First-principles data

Crystal	Symmetry	Case	Functional	Result
Hf3CN2	C2/m	ordered C2/m structure with 50% unlike-atom pairs	LDA	DOS within ~0.4 eV of EF 0.262 states/eV per atom
magnesium vanadium gallium oxide (MgVGaO4)	Imma	-	PBEsol	DOS within ~0.4 eV of EF 0.368 states/eV per atom; spin polarization near the Fermi level 91.10 %; max. atomic spin moment ms 1.768 Bohr magnetons